Calculated properties

r2SCAN+U shifted to the HSE06 gap gives SrNi(SO4)2 in R-3 an onset of direct absorption at 1 per μm of 6.04 eV, a theoretical onset above band gap of 0.21 eV, an onset of direct absorption at 10 per μm of 6.11 eV, a direct absorption at 589 nm of 0.00 per μm and an efficiency of an ideal solar cell 0.5 μm thick by direct absorption of 0.0 %.
r2SCAN shifted to the HSE06 gap predicts that the samarium tantalum oxide Sm3TaO7 in Cmcm, orthorhombic (remark: 4f levels left out) has an onset of direct absorption at 1 per μm of 5.45 eV, a theoretical onset above band gap of 0.34 eV, an onset of direct absorption at 10 per μm of 5.89 eV, a direct absorption at 589 nm of 0.00 per μm and an efficiency of an ideal solar cell 0.5 μm thick by direct absorption of 0.0 %.
r2SCAN shifted to the HSE06 gap gives delafossite CuYO2 in R-3m, rhombohedral an onset of direct absorption at 1 per μm of 4.01 eV, a theoretical onset above band gap of 0.10 eV, an onset of direct absorption at 10 per μm of 4.09 eV, a direct absorption at 589 nm of 0.00 per μm and an efficiency of an ideal solar cell 0.5 μm thick by direct absorption of 0.0 %.
r2SCAN shifted to the HSE06 gap predicts that tetragonal potassium niobate has an onset of direct absorption at 1 per μm of 3.83 eV, a theoretical onset above band gap of 0.93 eV, an onset of direct absorption at 10 per μm of 3.88 eV, a direct absorption at 589 nm of 0.00 per μm and an efficiency of an ideal solar cell 0.5 μm thick by direct absorption of 0.1 %.
r2SCAN+U shifted to the HSE06 gap gives the rubidium strontium chromium fluoride RbSr2Cr2F11 in I4/mmm, tetragonal an onset of direct absorption at 1 per μm of 6.89 eV, a theoretical onset above band gap of 0.92 eV, an onset of direct absorption at 10 per μm of 6.92 eV, a direct absorption at 589 nm of 0.00 per μm and an efficiency of an ideal solar cell 0.5 μm thick by direct absorption of 0.0 %.
r2SCAN+rVV10 shifted to the HSE06 gap predicts that C11H9BrN4S in Pc, monoclinic has an onset of direct absorption at 1 per μm of 3.37 eV, a theoretical onset above band gap of 0.03 eV, an onset of direct absorption at 10 per μm of 3.87 eV, a direct absorption at 589 nm of 0.00 per μm and an efficiency of an ideal solar cell 0.5 μm thick by direct absorption of 1.6 %.
r2SCAN shifted to the HSE06 gap predicts that ZrSrGe2O7 in C2, monoclinic has an onset of direct absorption at 1 per μm of 5.94 eV, a theoretical onset above band gap of 0.13 eV, an onset of direct absorption at 10 per μm of 6.64 eV, a direct absorption at 589 nm of 0.00 per μm and an efficiency of an ideal solar cell 0.5 μm thick by direct absorption of 0.0 %.
r2SCAN+U shifted to the HSE06 gap predicts that the lanthanum manganese gallium oxide LaMnGaO5 in Pbam, orthorhombic has an onset of direct absorption at 1 per μm of 3.34 eV, a theoretical onset above band gap of 0.04 eV, an onset of direct absorption at 10 per μm of 3.89 eV, a direct absorption at 589 nm of 0.00 per μm and an efficiency of an ideal solar cell 0.5 μm thick by direct absorption of 1.8 %.
r2SCAN+U shifted to the HSE06 gap gives the sodium lithium manganese chloride Na3Li3MnCl8 in R-3m, rhombohedral an onset of direct absorption at 1 per μm of 6.40 eV, a theoretical onset above band gap of 0.79 eV, an onset of direct absorption at 10 per μm of 7.31 eV, a direct absorption at 589 nm of 0.00 per μm and an efficiency of an ideal solar cell 0.5 μm thick by direct absorption of 0.0 %.
r2SCAN shifted to the HSE06 gap predicts that LiPdAlF6 in P-31c has an onset of direct absorption at 1 per μm of 4.52 eV, a theoretical onset above band gap of 0.01 eV, an onset of direct absorption at 10 per μm of 4.52 eV, a direct absorption at 589 nm of 0.00 per μm and an efficiency of an ideal solar cell 0.5 μm thick by direct absorption of 0.0 %.
r2SCAN+U shifted to the HSE06 gap predicts that the lead magnesium nickel fluoride PbMgNiF6 in P-31c, trigonal has an onset of direct absorption at 1 per μm of 6.09 eV, a theoretical onset above band gap of 0.10 eV, an onset of direct absorption at 10 per μm of 6.83 eV, a direct absorption at 589 nm of 0.00 per μm and an efficiency of an ideal solar cell 0.5 μm thick by direct absorption of 0.0 %.
r2SCAN shifted to the HSE06 gap with spin–orbit coupling predicts that URb2Si4O12 in P-1, triclinic has an onset of direct absorption at 1 per μm of 5.05 eV, a theoretical onset above band gap of 0.49 eV, an onset of direct absorption at 10 per μm of 6.19 eV, a direct absorption at 589 nm of 0.00 per μm and an efficiency of an ideal solar cell 0.5 μm thick by direct absorption of 0.0 %.